Computed values

Compound; Symmetry; Case; Method; Volume calculated with the RPBE functional [A^3/atom]; E_form (GGA-RPBE) [eV atom⁻¹]
LuZrNS2; P21/c; compare: mixture; RPBE; 18.60; -1.663